First-principles data

HISS gives an O vacancy with added F near the interface of amorphous HfO2 on amorphous SiO2 (0.3 Å into the amorphous HfO2 from interface 1) (remark: one site in one model; its depth differs with its charge; not checked against measurements) a dissociation energy for release of a free F atom, defect charge q = +1 in both initial and final states of 7.09 eV.

r2SCAN gives missing O atom with F added, near the boundary of amorphous SiO2 on amorphous InGaZnO4 (2.2 Å into the a-InGaZnO4 from interface 1) (remark: one site in one model; not checked against measurements) a dissociation energy for release of a free F atom, defect charge q = +1 in both initial and final states of 6.24 eV.

r2SCAN gives missing O atom with F added, near the boundary of amorphous Al2O3 on amorphous InGaZn4O7 (0.2 Å into the a-Al2O3 from interface 1) (remark: one site in one model; a nearby site is lower; a lower state of another sort isn't counted; a lower structure may be missing; not checked against measurements) a F binding energy with E_F at the valence band edge of a-InGaZn4O7 (free-atom reference, positive = bound) of 4.29 eV, a binding energy with respect to atomic F (positive = exothermic binding) at E_F = E_V + E_g/2 of amorphous InGaZn4O7 of 4.95 eV and a dissociation energy for release of a free F atom, E_F = E_CBM of a-InGaZn4O7 of 5.61 eV.

HSE06 predicts that a trivalent silicon center (three Si-Si back bonds) plus added fluorine near the (001) Si/HfO2 boundary (0.6 Å deep in Si, interface 1, top HfO2/Si(001) interface) (remark: one site in one model; a nearby site is lower; a lower state of another sort isn't counted; the site was built around H, so may be tight; a lower structure may be missing; not checked against measurements) has a F binding energy with respect to the isolated atom, Fermi energy at the valence-band edge of Si (positive if binding is favourable) of 5.28 eV.

HSE06 predicts that an As dangling bond (backed by one As, one Ga and one In) with added F near the interface of Al2O3 on As-terminated In0.5Ga0.5As(001) (1.3 Å into the In0.5Ga0.5As from interface 2, the lower As-terminated (001) face of In0.5Ga0.5As against Al2O3) (remark: one site in one model; the site was built around H, so may be tight; a lower structure may be missing; a nearby site is lower; a lower state of another sort isn't counted; not checked against measurements) has a dissociation energy for release of a free F atom, defect charge q = 0 in both initial and final states of 3.93 eV.

HISS gives N on O's site with added F near the interface of amorphous Al2O3 on amorphous InGaZnO4 (0.2 Å into the amorphous InGaZnO4 from interface 1) (remark: one site in one model; not checked against measurements) a dissociation energy for release of a free F atom, defect charge q = 0 in both initial and final states of 2.70 eV, a dissociation energy for release of a free F atom, defect charge q = -1 in both initial and final states of 2.44 eV and a dissociation energy for release of a free F atom, E_F = E_CBM of a-InGaZnO4 of 2.94 eV.

HISS gives an O vacancy with added F near the interface of amorphous Al2O3 on amorphous In3GaZn2O8 (0.4 Å into the amorphous Al2O3 from interface 1) (remark: one site in one model; a lower structure may be missing; not checked against measurements) a F binding energy with E_F at the valence band edge of a-In3GaZn2O8 (free-atom reference, positive = bound) of 1.99 eV, a binding energy with respect to atomic F (positive = exothermic binding) at E_F = E_V + E_g/2 of amorphous In3GaZn2O8 of 3.58 eV and a dissociation energy for release of a free F atom, E_F = E_CBM of a-In3GaZn2O8 of 5.17 eV.

HSE06 predicts that missing O atom with F added, near the boundary of amorphous HfO2 on amorphous InGaZn4O7 (0.6 Å into the a-InGaZn4O7 from interface 1) (remark: one site in one model; a nearby site is lower; a lower state of another sort isn't counted; includes a wider rearrangement of the stack; a lower structure may be missing; not checked against measurements) has a F binding energy with E_F at the valence band edge of a-InGaZn4O7 (free-atom reference, positive = bound) of 2.66 eV, a binding energy with respect to atomic F (positive = exothermic binding) at E_F = E_V + E_g/2 of amorphous InGaZn4O7 of 3.90 eV and a dissociation energy for release of a free F atom, E_F = E_CBM of a-InGaZn4O7 of 5.14 eV.